Task: estimate the hybrid DFT (HSE06) result for the iron magnesium germanide FeMg$_{6}$Ge$_{2}$ [P$\bar{6}$2m, hexagonal] (-3% isotropic strain within the (11$\bar{2}$0) plane).
Answer: calculated electronic band gap 0.00 eV

Q: What does DFT-PBEsol give for LiZrCoSi [F-43m] (on the lattice of LiZrIrSi)?
A: The calculated electronic band gap is 1.10 eV.

Task: estimate the DFT (LDA) result for Cd2Sn2Se3Te [Amm2].
Answer: calculated electronic band gap 0.00 eV

Task: estimate the DFT (r2SCAN) result for the scandium indium carbide ScIn$_{3}$C$_{3}$ [P6$_{3}$/mmc, hexagonal].
Answer: calculated electronic band gap 0.62 eV

Task: estimate the hybrid DFT (HSE06) result for ordered In$_{0.2}$Al$_{0.8}$As$_{0.8}$Sb$_{0.2}$ [I$\bar{4}$m2, tetragonal] (+2.4% isotropic strain within the (001) plane).
Answer: calculated electronic band gap 1.58 eV

Q: What does hybrid DFT (HSE06) give for ScRhH6 [R-3m]?
A: The calculated electronic band gap is 0.71 eV.

Q: What does HSE06+D3 give for C2H8Cl2N4O2Zn [P-1]?
A: The calculated electronic band gap is 6.42 eV.

Q: What does hybrid DFT (HSE06) give for GaB$_{2}$As$_{3}$ [Imm2, orthorhombic] (constrained to the GaB$_{2}$P$_{3}$ lattice)?
A: The calculated electronic band gap is 0.75 eV.

Task: estimate the PBEsol+D3 result for the tin arsenide Sn$_{3}$As$_{4}$ [P$\bar{4}$3m, cubic] (at a pressure of 1 GPa).
Answer: calculated electronic band gap 0.37 eV

Q: What does hybrid DFT (HSE06) give for rock-salt InN (at a pressure of 1 GPa)?
A: The calculated electronic band gap is 1.14 eV.
Measurements on InN (P63mc) at ambient pressure find a band gap of 0.7 eV (approximate).

Task: estimate the r2SCANh result for Cs$_{3}$Na$_{6}$SbAs$_{2}$O$_{12}$ [I222, orthorhombic].
Answer: calculated electronic band gap 4.36 eV

Task: estimate the RS-DDH result for CsHI$_{2}$ [I4/mcm, tetragonal] (under uniaxial strain of -1% in the [100] direction).
Answer: calculated electronic band gap 5.92 eV

Q: What does hybrid DFT (HSE06) give for the barium zirconium oxide BaZrO$_{3}$ [P2$_{1}$/m, monoclinic]?
A: The calculated electronic band gap is 5.04 eV.
Experiment gives BaZrO3 (cubic perovskite, Pm-3m) a band gap of 5.3 eV.

Task: estimate the DFT (r2SCAN) result for Ti$_{4}$Ru$_{2}$Fe$_{4}$Ir$_{2}$Zn$_{3}$Ga [Fmm2, orthorhombic] (at a pressure of 6 GPa).
Answer: calculated electronic band gap 0.00 eV

Q: What does rev-vdW-DF2 give for the magnesium platinum silicide Mg$_{2}$Pt$_{3}$Si [R$\bar{3}$m, rhombohedral]?
A: The calculated electronic band gap is 0.00 eV.

Task: estimate the r2SCAN0 result for InB4PSb4 [I-4].
Answer: calculated electronic band gap 1.98 eV